## OV (P4/nmm), neutral H in an interstitial position, periodic cell with 32 atoms
DFT-HSE06 results
remark: doubtful: the cells may differ in a second way, such as a distortion that only some of them made, so their differences needn't come from the stated change
near-Fermi-level density of states (DOS, window half-width ≈ 0.4 eV): 0.112 states/eV per atom